First-principles data

| Crystal | Case | Functional | Mean QTAIM charge q(Ge) of 4 atoms 2.5 Å from the centre of the defect [e] | Mean QTAIM charge q(Ge) of 12 atoms 4.0 Å from the centre of the defect [e] |
|---|---|---|---|---|
| Ge | substitutional As impurity, experimental lattice constants, q = +1 | r2SCAN meta-GGA | 0.11 | 0.00 |